First-principles data

Compound & Space group & Method & Contrast of the reflectance between polarisations at 555 nm [points] \\
\hline
La$_3$Mg$_2$As$_2$S$_2$ & #166 & r²SCAN+rVV10 & 2 \\
K$_3$Ba$_2$Bi$_5$O$_{15}$ & #166 & r²SCAN+rVV10 & 0 \\